Within DFT-LDA, magnesium-doped anatase TiO2 (8 f.u. cell, 1 Ti → Mg, 1 additional Mg inserted interstitially) (stress-free P1 structure, lowest-energy arrangement identified, parent anatase axes, a ≤ b) (remark: not checked against measurements; includes local shifts around the defects) is found to have a site-averaged Ti polar displacement δa of 0.021 angstrom, an average polar displacement of Ti along b of 0.016 angstrom and a mean polar displacement Δ_Ti along c of 0.012 angstrom.

the reaction NbBr* → Nb* + Br* on Si-terminated NbSi2(10-12) was studied in harmonic transition-state theory on r²SCAN+rVV10//rev-vdW-DF2 (remark: the same calculation in rev-vdW-DF2 missed its lab check on barriers; the surface itself rearranges), where its log10 of the reverse rate coefficient in s⁻¹ per surface site at 300 °C, for unit coverages of the reacting species equals 8.0.

Within r²SCAN + one-dimensional multiphonon theory with HSE06 coupling, a V_O-Li_Zn pair in ZnGaInO4 (P2/m, #10) (cation-ordered cell, O site with 3 In + 1 Zn neighbours and average bond length 2.12 Å, M = 1 μB at charge 0, M = 0 μB at charge -1) (remark: one charge is never the lowest (negative U); one charge would lose its carrier to a band; such values missed their lab check badly, and real capture can be far faster) is found to have an electron capture cross-section σn at 300 K via direct multiphonon emission, defect charge q = 0 before capture of 1.5e-17 cm².

F bound to a monovacancy in W (Pm-3n, #223) (the lowest of the inequivalent W sites, F next to 3 W, including the vacancy's formation, F taken from F2 gas) was studied in r2SCAN meta-GGA (remark: not checked against measurements), where its heat of solution without zero-point correction equals 2.43 eV and its E_sol (with ZPE) equals 2.46 eV.

C2H4 adsorbed on the Ru (10-15) facet was studied in r²SCAN+rVV10//rev-vdW-DF2 (remark: the same calculation in rev-vdW-DF2 missed its lab check), where its energy of adsorption (negative = exothermic) equals -2.03 eV and its formation energy (reference species: CH4(g), H2(g)) equals 0.59 eV.

the gas-phase reaction Ru(C2H5)Cp(CO)2 + cyclo[NHSiH2NHSiH2] → Ru(NHSiH2NHSiH2CH2CH3)Cp(CO)2 (second reactant: a molecular model of a silazane ring of two Si; surface modeled: silicon nitride) was studied in ωB97M-V//ωB97X-D3(BJ) (remark: not checked against measurements; a structure keeps a stray imaginary mode), where its enthalpic barrier at 298 K from infinitely separated reactants along the singlet reaction path equals 211.5 kJ/mol.

Within r²SCAN-D4/SMD//B3LYP-D4 with no outer waters, the aqueous half-reaction [CrOF4(OH)]⁻ + 3 H⁺ + 3 e⁻ ⇌ [CrF4(H2O)2]⁻ (remark: the same calculation in ωB97M-V/SMD missed its lab check; the method's mean absolute error on like measurements is 0.26 V) is found to have a standard potential E° vs. SHE of 1.48 V.

Within PBE0-D4//rev-vdW-DF2, the sublimation Ga2(C8H15N2)2(Et)4(s) → Ga2(C8H15N2)2(Et)4(g) (C8H15N2 has SMILES CCC(C)N=C1CCC[N-]1) (molecular solid in P21/c, primitive cell of 2 formula units, assumed to pack like the corresponding aluminum compound) (remark: the same calculation in rev-vdW-DF2 missed its lab check on differences between like compounds) is found to have a static sublimation energy without vibrational contributions of 138.3 kJ/mol, a molar enthalpy of sublimation at T = 298 K of 135.5 kJ/mol and a van der Waals (D4) contribution to the static-lattice sublimation energy of 160.9 kJ/mol.

dissociative electron attachment to gas-phase TaO2I yielding TaOI⁻ + O was studied in PBE0-D3(BJ)//ωB97X-D3(BJ) (remark: not checked against measurements), where its thermochemical threshold Eth(0 K) equals 5.04 eV.

A H_i-Sc_Hf pair in ZrHfO4 (Pc, #7) (polar orthorhombic phase, Hf and Zr in alternate (001) planes, charge 0, C1 symmetry, local vibrational mode: the 3rd highest of 3, a bend or wag of H across its bond to O) was studied in r2SCAN meta-GGA (remark: may lie within the host's longitudinal optical band), where its kinetic energy distribution (KED) fraction for the H atom in the defect equals 0.70 and its fraction of the mode's kinetic energy on one O atom 0.97 Å from the defect H atom equals 0.07.

Ge on Sb's site in AlSb (F-43m) (with the pure elements as reservoirs) was studied in r²SCAN+rVV10 with HSE06 band edges (remark: not checked against measurements), where its formation energy with the Fermi level at midgap equals 0.57 eV and its favoured charge state with the Fermi energy at the middle of the band gap equals -1 e.

a parallel bilayer of H-WTe2 on H-MoTe2 in AbA CaC stacking (site letters run upward, cations lowercase and anions uppercase, layers constrained to equal in-plane lattice constants) was studied in HSE06-D3(BJ) on r²SCAN+rVV10 geometries (remark: not checked against measurements; sensitive to the layer spacing, which this method didn't relax), where its stacking energy relative to AbA BcB equals -4.05 meV per unit cell.

Within HSE06 hybrid DFT, a V_Al-Mg_Al pair in corundum (Al2O3) (charge -1, spin 1/2, about C1 symmetry, nucleus: Al with 6 O at 1.85 to 1.96 Å, 3.98 Å from the atom with the most spin) (remark: the ground state is unsure; the isotropic part lacks core polarization) is found to have a principal ²⁷Al hyperfine coupling of smallest magnitude of 3.37 MHz, a ²⁷Al principal hyperfine constant Aii (middle in magnitude) of 3.47 MHz and an aluminum-27 A-tensor principal value with the largest magnitude of 9.21 MHz.

Within HSE06 hybrid DFT, interstitial O next to interstitial O in beta-Si3N4 (P63/m) (in its lowest form at each charge) (remark: the supercell may bias an open shell's anisotropy; not checked against measurements) is found to have a minimum principal component of the elastic dipole tensor, charge state -1, Fermi level at the valence band maximum (positive for expansion) of 7.4 eV, a middle principal elastic dipole moment at charge -1, Fermi level at VBM (sign convention: positive expands the crystal) of 18.6 eV and a most positive principal value of the elastic dipole tensor for charge state -1, Fermi level pinned at the VBM (positive for an expansive defect) of 30.0 eV.

Within rev-vdW-DF2//r²SCAN+rVV10, the etch step (*O)3SiF + HF(g) → (*O)2SiF2 + *OH (HF breaking the Si-O back bond) on non-crystalline SiO2 with free OH at an areal density of 1.4 nm⁻² (Si center, neighbors before reaction F (1.58 Å), O (1.63 Å), O (1.63 Å) and O (1.65 Å), scission of the 1.65 Å bond, 1.45 nm² cell) (remark: not checked against measurements; one patch of a glass that a learned potential made; one site of one small amorphous model; other bonds change too; the surface is metastable, as it has a lower form) is found to have a reaction energy from separated reactants to product of -1.83 eV.

the gas-phase reaction Rh(C5Me5)(chd) + H2 → RhH(chd) + C5Me5H (chd: 1,3-cyclohexadiene) was studied in CCSD(T)//PBE0-D3(BJ) (remark: not checked against measurements; the saddle lies below the separated products; oxidative addition wasn't searched), where its one-step barrier height in enthalpy at 298 K with respect to the free reactants equals 190.1 kJ/mol.

Within B3LYP-D4/C-PCM, the first transition state in the aqueous cleavage of the Si-O bond of Si(CH3)3-OSi(OH)3 (a cluster model of a silylated oxide or low-k film) by OH⁻ with N(CH3)4⁺ (3 further explicit waters, etchant at 1 mol/L, its parts already together, associative path; at this point: Si-O forms) is found to have a Si–O_LG distance (LG: leaving group) of 1.746 angstrom, an imag. freq. (abs. value) of 102 cm-1, a forming Si–O bond distance of 2.502 angstrom and a forming bond–leaving group bond angle of 179 °.

Within r²SCAN+rVV10, MoOF4 adsorbed on amorphous MoO3 with 4.1 OH/nm² (model of the native oxide on Mo) (lateral cell area: 1.46 nm²) (remark: not checked against measurements; one patch of a glass that a learned potential made) is found to have a molecular E_ads, negative for exothermic adsorption of -1.07 eV.

Within HSE06 on r²SCAN geometries, an In atom (neighbours O at 2.10, 2.12, 2.20, 2.35, 2.37 and 2.39 Å; nearest metal Zn at 3.06 Å; 5.04 Å from the defect) at interstitial H (charge 0; as H on metal; nearest metals Zn at 1.7 Å, Zn at 1.8 Å, Ga at 2.9 Å, In at 3.0 Å and Zn at 3.1 Å) in a-In–Ga–Zn–O with cation ratio In:Ga:Zn = 5:1:6 (remark: a learned potential made the glass; the structure isn't a minimum in HSE06; this form is never the stable one in HSE06) is found to have a s-like net spin within the atom's PAW radius of -0.002 electrons, an atomic p spin population (PAW sphere) of -0.001 electrons and a d spin density integrated over the atom's PAW sphere of 0.001 electrons.

Within r2SCAN meta-GGA, an O atom (bonded to 4 In; 3.96 Å from the defect) at interstitial H (charge -1; as a hydroxyl; nearest metals In at 2.6 Å, In at 2.7 Å, In at 2.8 Å, In at 2.9 Å and In at 2.9 Å) in am-In2O3 (remark: not checked against measurements; a learned potential made the glass; it may ionize in a larger cell; metals trap two of the electrons, and in HSE06 such forms are almost never as stable as charge +1; includes a lasting rearrangement of the glass; without the cell's charged background, about 0.2 eV higher per unit of positive charge; with the core hole its sign may differ) is found to have an O 1s binding energy shift in the initial-state approximation, relative to the O mean in the pristine film of 0.47 eV and an initial-state oxygen 1s core-electron binding energy minus that of the same atom without the defect of -0.26 eV.

Within r²SCAN ΔSCF on HSE06 geometries, an O atom (bonded to 2 Si at 1.63 to 1.66 Å with an angle of 141°; 2.9 Å from the defect's centre; 0.7 Å into the Si from the interface) at interstitial H (charge 0; spin moment 1 μB; 0.1 Å into the Si from the interface) in a stack of SiO2-covered Si(001) (model #2) (remark: atoms' shifts narrowly missed their lab check; one small model of the interface; the mean of any spin-split line) is found to have a ΔBE (O 1s, same atom, with defect minus without) of 0.02 eV.

A Mo atom (bonded to 6 C) of intact adsorbed Mo(CO)6 on pristine NiAl (110) facet (adsorbate coverage of 1.08 per nm²) was studied in PBEsol ΔSCF on r²SCAN+rVV10 geometries (remark: not checked against measurements; at best metastable, as a reacted form is lower; less sure for a transition metal in a compound), where its Mo 3d5/2 binding energy plus the adsorbate-free surface's work function minus the 3d5/2 binding energy of Mo bonded to 6 C in gaseous molybdenum hexacarbonyl equals -1.46 eV.

Within rev-vdW-DF2, the band of the antisymmetric Si-H stretch of SiH3 bonded to Ge (2 modes per cell) at the reacting site after the step SiH3Cl(g) → SiH3* + Cl* (at the two atoms of one dimer (bare Ge and bare Ge)) on otherwise H-covered Si(001)-2×1 (2.4 nm² cell) (remark: not checked against measurements; the product may have lower forms) is found to have an out-of-plane IR intensity per cell of 12 km/mol.

Within ωB97M-V//r²SCAN+rVV10, tricarbonyl(2,3-dimethylbutadiene)ruthenium adsorbed on amorphous Ta2O5 with 4.7 OH per nm² (1.27 nm² cell) (remark: not checked against measurements; one patch of a glass that a learned potential made; the slab has a lower form) is found to have a molecular E_ads, negative for exothermic adsorption of -1.20 eV.